Pt3NiSi4 in Pm, monoclinic, +2% (001) biaxial strain by r2SCAN => DOS near E_F (about ±0.2 eV) 0.227 states/eV per atom
BaMgPt6O8 in Pm-3, cubic by LDA => volume 11.9 Å^3/atom
CsSr2AsI2 in P-6m2, hexagonal by PBEsol => lowest q = 0 optical phonon frequency ν_opt (minus sign if imaginary) 40.19 cm^-1
MgMn2S4 in Fd-3m, -3% uniaxial strain along [110] by LDA => magnetic moment per atom 0.57 μB per atom
KLaNBr in R3m, rhombohedral, +1.6% (11-20) biaxial strain by PBEsol (remark: without LO-TO splitting) => highest phonon wavenumber at q = 0 (without LO–TO splitting) 368 cm^-1
ordered Cs0.5K3.5FeO3 in C2/m, monoclinic by PBE+U => unit-cell parameter a 12.07 Å, unit-cell parameter b 5.111 Å, lattice parameter c 11.89 Å, β angle of the conventional unit cell 92.20 degrees
ordered Mg0.2Zn0.8O in R3m, rhombohedral, -1.5% (0001) biaxial strain by PBE => harmonic average of the effective mass of holes over crystal directions 0.574 m0, strain energy 4.458 meV/atom, average in-plane stress (σ_xx + σ_yy)/2 (tensile > 0) -3.671 GPa
ordered Sn0.125Ge0.875 in P3m1, trigonal, (0001) plane strained biaxially by +3%, remaining dimensions unchanged by PBEsol (remark: doubtful) => strain energy 18.83 meV/atom
K4ZnP2 in R-3m by PBEsol (remark: doubtful) => average electronic part of the relative permittivity 4.730
Sr2AlNbO6 in P4/mmm by PBEsol+U => computed direct gap E_g,dir 2.489 eV
NaTaO3 in P4/mbm, tetragonal, under 8 GPa pressure by LDA => enthalpy difference with respect to the Pm-3m structure -50.74 meV/atom
L10 CuNi, +3% axial strain in the [100] direction by PBEsol (remark: without LO-TO splitting) => highest phonon wavenumber at q = 0 (without LO–TO splitting) 289 cm^-1
Sr3Ru2S7 in C2/m, monoclinic by r2SCAN => DOS near E_F (about ±0.4 eV) 0.483 states/eV per atom
Ni7Al2Ge2 in P-6m2 by AM05 => volume 11.9 Å^3/atom
HfTi2VO8 in Pm, monoclinic, +0.8% axial strain in the [100] direction by PBEsol => max. atomic spin moment m_s 0.733 μB, strain energy 0.299 meV/atom, axial stress under uniaxial loading (tensile positive) 1.161 GPa
K4Au6S5 in P31m, trigonal by PBEsol => density ρ 6.032 g/cm³, average nearest-neighbor distance ⟨d_NN⟩ 2.559 Å, unit-cell parameter a 9.754 Å, lattice parameter c 5.007 Å, average distance from the K site to its first coordination shell 3.622 Å
In5NP2As2 in R3m, rhombohedral by PET-OMAD-S (machine-learned potential) => lowest q = 0 optical phonon frequency ν_opt (minus sign if imaginary) 30.64 cm^-1
SnSi4C5 in I-4m2, +0.75% biaxial strain in the (001) plane by PBE => strain energy 1.448 meV/atom, average in-plane stress (σ_xx + σ_yy)/2 (tensile > 0) 2.723 GPa
ordered Pt2Ge0.25Si0.75 in Imm2, orthorhombic, under 4 GPa pressure by r2SCAN => DOS near E_F (about ±0.4 eV) 0.310 states/eV per atom
BaSrZnAs2 in P3m1, trigonal by PBEsol => unit-cell parameter a 4.380 Å, lattice parameter c 8.567 Å, density ρ 5.136 g/cm³, average nearest-neighbor distance ⟨d_NN⟩ 2.864 Å
Th3Si2 in P4/mbm, tetragonal, in the Th3Ge2 lattice by PBEsol => DOS near E_F (about ±0.2 eV) 0.812 states/eV per atom
LaAgOS in P4/nmm, tetragonal by GW (G₀W₀@PBE) => computed direct gap E_g,dir 2.106 eV
PbRu2SnO6 in P4/mmm by PBEsol+U => DOS near E_F (about ±0.2 eV) 0.565 states/eV per atom, spin polarization near the Fermi level -2.15 %, max. atomic spin moment m_s 1.011 μB
GaAlNAs in P3m1, trigonal by PBE => volume 17.1 Å^3/atom
Fe3In2 in R-3m, rhombohedral by PBE => DOS near E_F (about ±0.2 eV) 0.949 states/eV per atom, spin polarization near the Fermi level -50.46 %, max. atomic spin moment m_s 2.207 μB
Ti3Co3GeSi2 in P-6, hexagonal by MACE-MPA-0 (machine-learned potential) => shear modulus (VRH average) 75.17 GPa, polycrystalline Young's modulus (Hill) 198.8 GPa, elastic stiffness c11 264.7 GPa, elastic stiffness c12 121.7 GPa, elastic stiffness c13 165.9 GPa, elastic stiffness c33 243.9 GPa
Cs2HgBiF6 in Fm-3m, cubic by PBEsol => volume 21.9 Å^3/atom
H2FeO2, sheet by WC (remark: without LO-TO splitting) => highest phonon wavenumber at q = 0 (without LO–TO splitting) 3687 cm^-1
SrAl2PbO6 in I-42m, tetragonal by MS2 (remark: doubtful: it includes the strain energy of another functional's geometry) => formation energy from the elements -2.36 eV/atom
Rb2SnF6 in P-3m1, trigonal by PET-MAD-S 1.6 (machine-learned potential) => volume 16.8 Å^3/atom
BaMnO3 in R3m, +4.5% biaxial strain in the (0001) plane, other dimensions held by mBJ => computed energy band gap 2.61 eV
ordered Na0.5Li0.5O in P3m1, trigonal by PBE+D3(BJ)-ATM => m_e* 0.77 m0